compound	case	functional	remark	total ionisation cross section σ$_{ion}$ for 70 eV electrons [Å²]	total ionisation cross section σ$_{ion}$ for 100 eV electrons [Å²]	total ionisation cross section σ$_{ion}$ for 200 eV electrons [Å²]	total ionisation cross section σ$_{ion}$ for 500 eV electrons [Å²]	total ionisation cross section σ$_{ion}$ for 1000 eV electrons [Å²]
gaseous SiMeCl	name: chloro(methyl)silicon	binary-encounter-Bethe (BEB) theory on G0W0 levels//ωB97X-D3(BJ)	not checked against measurements	10.4	9.74	7.34	4.13	2.46
gaseous EtNH2	name: ethylamine	binary-encounter-Bethe (BEB) theory on G0W0 levels//ωB97X-D3(BJ)	not checked against measurements	8.77	8.58	6.83	4.01	2.43
gaseous WCl5(NEtMe)	name: pentachloro(ethylmethylamido)tungsten	binary-encounter-Bethe (BEB) theory on G0W0 levels//ωB97X-D3(BJ)	not checked against measurements	33.7	32.4	25.2	14.5	8.72
gaseous NMe3	name: trimethylamine	binary-encounter-Bethe (BEB) theory on G0W0 levels//ωB97X-D3(BJ)	not checked against measurements	11.7	11.4	9.03	5.28	3.20
gaseous H2CS	name: thioformaldehyde	binary-encounter-Bethe (BEB) theory on G0W0 levels//ωB97X-D3(BJ)	not checked against measurements	6.61	6.24	4.73	2.67	1.60
gaseous SiCl3(NHtBu)	name: (tert-butylamino)trichlorosilane	binary-encounter-Bethe (BEB) theory on G0W0 levels//ωB97X-D3(BJ)	not checked against measurements	26.5	25.5	19.9	11.5	6.92
gaseous S(OMe)2	name: dimethoxosulfur	binary-encounter-Bethe (BEB) theory on G0W0 levels//ωB97X-D3(BJ)	not checked against measurements	13.0	12.8	10.4	6.19	3.77
gaseous SnClBr2	name: dibromochlorotin	binary-encounter-Bethe (BEB) theory on G0W0 levels//ωB97X-D3(BJ)	not checked against measurements	15.8	14.6	10.8	6.00	3.55
gaseous SnBr2	name: tin dibromide	binary-encounter-Bethe (BEB) theory on G0W0 levels//ωB97X-D3(BJ)	not checked against measurements	13.1	12.0	8.67	4.74	2.79
gaseous Rh(hfac)(C2H4)2	name: bis(ethylene)(hexafluoroacetylacetonato)rhodium	binary-encounter-Bethe (BEB) theory on G0W0 levels//ωB97X-D3(BJ)	not checked against measurements	35.3	35.9	30.6	19.1	11.9
gaseous Zr(vinyl)(OMe)3	name: trimethoxo(vinyl)zirconium	binary-encounter-Bethe (BEB) theory on G0W0 levels//ωB97X-D3(BJ)	not checked against measurements	25.1	24.7	19.9	11.9	7.24
gaseous NbHEt4	name: tetraethylhydridoniobium	binary-encounter-Bethe (BEB) theory on G0W0 levels//ωB97X-D3(BJ)	not checked against measurements	32.6	31.2	24.1	13.9	8.36
gaseous Nb(tBu)Cl4	name: (tert-butyl)tetrachloroniobium	binary-encounter-Bethe (BEB) theory on Hartree-Fock orbitals with an ωB97M-V threshold	not checked against measurements	25.8	25.1	19.8	11.5	6.98
gaseous InMe2(SMe)	name: (methanethiolato)dimethylindium	binary-encounter-Bethe (BEB) theory on G0W0 levels//ωB97X-D3(BJ)	not checked against measurements	18.7	17.9	14.0	8.21	4.99
gaseous Se(SiMe3)Cl	name: chloro(trimethylsilyl)selenium	binary-encounter-Bethe (BEB) theory on G0W0 levels//ωB97X-D3(BJ)	not checked against measurements	21.1	19.9	15.1	8.54	5.10
gaseous SeEtCl	name: chloro(ethyl)selenium	binary-encounter-Bethe (BEB) theory on G0W0 levels//ωB97X-D3(BJ)	not checked against measurements	13.9	13.2	10.1	5.71	3.41